PET-OMat-S (machine-learned potential) gives tetragonal ScMnGe (I4/mmm) a volume per atom of 17 Å³ per atom.
DD-RSH-CAM gives orthorhombic Ba2CdSb2 (Ibam) a computed width of the largest electronic gap close to EF of 0.822 eV and a computed electronic gap between occupied and empty levels of 0.822 eV.
PBEsol predicts that monoclinic Pb3S2Se (P21/m) has a volume per atom of 26 Å³ per atom.
r2SCAN predicts that the (110) face of cubic CoPtZn2 (Fm-3m) (8.3 Å thin film) (remark: doubtful) has an electron spin polarization in an energy window around EF of -27.62 %.
GFN1-xTB (tight binding) predicts that a lead-for-tin substitution (PbSn) in monoclinic SnTi3O7 (P21/m) (substitution level 1/4) has a computed width of the largest electronic gap close to EF of 1.402 eV and a computed electronic gap between occupied and empty levels of 1.402 eV.
LDA gives the (110) face of monoclinic Zr4Ta2C5 (C2/m) (9.3 Å thin film) a surface energy γ of 3.1 J/m².
MACE-MPA-0+D3(BJ) (machine-learned potential) predicts that a bismuth-for-tin substitution (BiSn) in antiperovskite Ca3SnO (substitution level 1/8) has an energy of substitution of 0.0 eV.
r2SCAN predicts that a neutral selenium-on-titanium antisite defect (SeTi) (3-fold site) in tetragonal Ti5B2Se (I4/mcm) (32-atom host supercell) has a DOS near EF (about ±0.4 eV) of 0.798 states/eV per atom.
LDA gives cubic TaMn4Ru (F-43m) (remark: doubtful: the average over energy may be far from the value at the Fermi level itself, and can even change the other way) a DOS near EF (about ±0.4 eV) of 1.218 states/eV per atom.
LDA predicts that CsRbAg6Te4 (C2/m) (remark: doubtful: it includes the strain energy of another functional's geometry) has a formation energy from the elements of -0.2 eV/atom.
r2SCAN+rVV10 predicts that the (110) surface of CaMoO4 (I41/amd) (10.4 Å film) has an EA of 3.9 eV.
HSE06 gives the (10-10) face of hexagonal HfIrGe (P63mc) (11.0 Å thin film) (remark: doubtful: the cells may differ in a second way, such as a distortion that only some of them made, so their differences needn't come from the stated change) a DOS near EF (about ±0.2 eV) of 0.442 states/eV per atom.
r2SCAN0 predicts that MgZnSSe (Cm) has a computed width of the largest electronic gap close to EF of 4.237 eV and a computed electronic gap between occupied and empty levels of 4.237 eV.
LDA gives a neutral selenium vacancy defect (VSe) (site 1 of 4) in triclinic Sn3PtS4Se4 (P1) (24-atom host supercell) a computed width of the largest electronic gap close to EF of 0.520 eV and a computed electronic gap between occupied and empty levels of 0.520 eV.
PET-MAD-S 1.6 (machine-learned potential) gives tetragonal ordered Sr0.25Ca0.75Ag2Al2 (I4mm) a volume per atom of 21 Å³ per atom.
rev-vdW-DF2 predicts that monoclinic Ge6As4SbP (Cm) has a Ge3As2P–Ge3As2Sb mixing energy (C2/m endmembers as reference) of 6.305 meV per atom.
HSE12s gives the (100) face of tetragonal LaTiGe (P4/nmm) (8.2 Å thin film) (remark: doubtful: it includes the strain energy of another functional's geometry) a surface energy γ of 1.2 J/m².
HSE12 predicts that the (001) face of orthorhombic Y6CoCu5 (Immm) (21.6 Å thin film) has a work function of 3.2 eV.
PBEsol predicts that a niobium-for-aluminum substitution (NbAl) (site 2 of 2) in monoclinic CaAl2O4 (P21/m) (substitution level 1/8) has a computed width of the largest electronic gap close to EF of 3.541 eV and a computed electronic gap between occupied and empty levels of 0.283 eV.
r2SCAN gives a neutral copper-on-platinum antisite defect (CuPt) (site 2 of 4) in tetragonal Pt9Cu2In (P4/mmm) (24-atom host supercell) an average outward displacement of the defect's nearest neighbors of -0.022 Å and a maximum host-atom displacement of 0.037 Å.
MACE-MPA-0 (machine-learned potential) predicts that a neutral germanium-on-palladium antisite defect (GePd) (site 2 of 5) in tetragonal Pd12Ag3Ge (P4/mmm) (32-atom cell, μi = μi(pure element)) has a formation energy of -0.5 eV.
BEEF-vdW gives monoclinic La2Si2O7 (C2/m) an orientationally averaged effective hole mass (harmonic average) of 2.477 m_0 and a maximum phonon frequency at Γ (simulation cell) of 987.3 cm⁻¹.
r2SCAN+D4 gives a neutral phosphorus vacancy defect (VP) (site 2 of 3) in monoclinic Al6N2P3As (Cm) (36-atom cell, μi = μi(pure element)) a formation energy of 3.5 eV.
r2SCAN predicts that TiTaNbRh (F-43m) has a formation energy from the elements of -0.4 eV/atom.